First-principles data

When the Sn<sub>Ge</sub> defect (site 2 of 3) in SiGe (#5) (sublattice concentration 1/15) is calculated with LAK (remark: doubtful: it includes the strain energy of another functional's geometry), the substitutional energy is 0.44 eV.
When NbIr (#51) is calculated with OFR2, the electronic DOS in a window of about ±0.4 eV centered on the Fermi energy is 0.861 states/eV per atom.
We ran HSE on the Mg<sub>Ba</sub><sup>0</sup> defect in BaMgSi (#62) (24-atom supercell) and found that its calculated E<sub>LUMO</sub> − E<sub>HOMO</sub> is 0.146 eV.
When CdZnPbGeAs<sub>4</sub> (#82) is calculated with r²SCAN, the ΔE<sub>f</sub> is -0.12 eV atom⁻¹.